TiVSi4 (P21/m), W substituting for V, 1 in 4 | DFT (PBEsol) | N(E) within ~0.4 eV of E_F: 0.509 states/eV per atom
TaNbN2 (P-6m2), neutral Nb-on-Ta antisite, 48-atom cell | DFT (PBEsol) | N(E) within ~0.4 eV of E_F: 0.191 states/eV per atom
Co3Sn2S2 (R-3m), Al substituting for Sn (6-fold site), 1 in 8 | DFT (PBEsol) | N(E) within ~0.4 eV of E_F: 0.514 states/eV per atom | spin polarization near E_F: 13.62 % | net spin magnetisation per cell: 2.769 μ_B | maximum local spin moment: 0.245 μ_B
BaCaCd4Sb4 (P2/m), Ga_Cd (7-fold site), 25% Ga-doped | PW91+SOC | N(E) within ~0.4 eV of E_F: 0.208 states/eV per atom
TiAl2 (Cmmm), neutral C_i, 36-atom supercell | DFT (LDA) | N(E) within ~0.4 eV of E_F: 0.466 states/eV per atom
WTi3C4 (R-3m), Hf substituting for Ti (site 2 of 2), 1 in 12 | DFT (LDA) | N(E) within ~0.4 eV of E_F: 0.285 states/eV per atom
A15 Nb3Pb (Pm-3n) | DFT (r2SCAN) | N(E) within ~0.4 eV of E_F: 1.084 states/eV per atom
hexagonal VSi2 | DFT (PBE) | N(E) within ~0.4 eV of E_F: 0.463 states/eV per atom
Ta4NbVC4 (C2/m), Zr_Ta (site 1 of 2), 12.5% Zr-doped | DFT (PBE) | N(E) within ~0.4 eV of E_F: 0.342 states/eV per atom
ordered NiAl0.75In0.25 (Im-3m), Sn_In, 1 of 4 replaced | DFT (r2SCAN) | N(E) within ~0.4 eV of E_F: 0.436 states/eV per atom
lautite (CuAsS), neutral Va_S, 24-atom supercell | revTPSS | N(E) within ~0.4 eV of E_F: 0.102 states/eV per atom
TiNbAl6 (C2/m), neutral Va_Al (next to 8 Al, 3 Nb and 1 Ti), 24-atom supercell | DFT (LDA) | N(E) within ~0.4 eV of E_F: 0.517 states/eV per atom
MoReS2Te2 (Imm2), neutral Va_S (next to 1 Mo and 2 Re), 24-atom supercell | DFT (PBE) | N(E) within ~0.4 eV of E_F: 0.469 states/eV per atom
orthorhombic RuB2, Ag_Ru, 1 of 16 replaced | optB88-vdW | N(E) within ~0.4 eV of E_F: 0.279 states/eV per atom
NbMoCN (P3m1), O_C, 25% O-doped | rSCAN | N(E) within ~0.4 eV of E_F: 0.363 states/eV per atom
TiPtS2Se2 (P-3m1), Sc_Ti, 1 of 4 replaced | GFN1-xTB (tight binding) (remark: doubtful: it relaxed to a cell whose proportions differ from the given one's by over 8%) | N(E) within ~0.4 eV of E_F: 0.864 states/eV per atom
Hf6ZrC7 (R-3m), Sc_Hf (site 2 of 3), 16.7% Sc-doped | DFT (PBE) | N(E) within ~0.4 eV of E_F: 0.226 states/eV per atom
Hf2ZrTi2N5 (Imm2), C_N (site 4 of 5), 10% C-doped | DFT (r2SCAN) | N(E) within ~0.4 eV of E_F: 0.347 states/eV per atom
TaVH (Fdd2) | DFT (LDA) | N(E) within ~0.4 eV of E_F: 0.636 states/eV per atom
AlSb, neutral Al vacancy in a sheet, 36-atom cell | DFT (PBEsol) | N(E) within ~0.4 eV of E_F: 0.509 states/eV per atom
TaSn3Se8, two-dimensional structure | DFT (r2SCAN) | N(E) within ~0.4 eV of E_F: 0.250 states/eV per atom
LaIr2 (Fd-3m), Cu_Ir, 6.25% Cu-doped | WC (remark: doubtful: the average over energy may be far from the value at the Fermi level itself, and can even change the other way) | N(E) within ~0.4 eV of E_F: 0.696 states/eV per atom
Si2CGe (P3m1), P_C (site 1 of 2), 1 of 8 replaced | RPBE | N(E) within ~0.4 eV of E_F: 0.175 states/eV per atom
Co7Cu3 (Amm2) | DFT (LDA) | N(E) within ~0.4 eV of E_F: 1.015 states/eV per atom | spin polarization near E_F: -48.39 % | maximum local spin moment: 1.531 μ_B